With PBEsol ΔSCF on r2SCAN+rVV10 geometries, we obtain for a surface O atom (bonded to Hf, and to Zr of the adsorbate; 0.3 Å above the adsorbate-free surface's top heavy atom) beside the adsorbed product of the step O-H* + O-Zr(C5H5)(NMe2)2* → (O)2Zr(C5H5)(NMe2)* + HNMe2 (earlier: ZrCp(NMe2)3 binds at O-H and loses NMe2 as HNMe2) on hydroxylated monoclinic HfO2(-111), with 2.3 terminal OH and 2.3 bridging OH per nm² (coverage 0.76 per nm²) (remark: its lab check passed, but had no case like this; the product may have lower forms) an O 1s core-level binding energy (CLBE, from the surface's pre-adsorption vacuum level, aligned to one measured peak) of 534.12 eV and an O 1s core-level shift with respect to the substrate line of -1.22 eV.
Calculations on an O atom (in CHO; bonded to C, and to Si of the surface) of reacted CO (turned into CH2NO (with NH2 from the slab, on Si)) on α-cristobalite SiO2(101) surface with 4.9 NH2 groups per nm² (coverage 0.61 per nm²) with r2SCAN ΔSCF on r2SCAN+rVV10 geometries (remark: its lab check passed, but had no case like this; one of several forms of this termination; the surface is metastable, as it has a lower form; other products may be lower) yield an O 1s core-level binding energy (CLBE, from the surface's pre-adsorption vacuum level, aligned to one measured peak) of 537.43 eV, an O 1s core-level shift with respect to the substrate line of 1.07 eV, a ΔBE_initial(O 1s) vs. substrate peak of 1.03 eV and an O 1s XPS shift due to final-state effects, measured from the substrate's own peak of 0.04 eV.